Calculated properties

Within r2SCAN meta-GGA, Ta2Ca3O8 [I41/a] is found to have an electronic permittivity of 3.88, a lowest optical vibration at Γ of 77 cm⁻¹ and a highest vibration at Γ, with the longitudinal shift of 840 cm⁻¹.
ScBa2As2 [Ibam] was studied in DFT (PBEsol), where its net magnetic moment equals 0.00 μB per atom.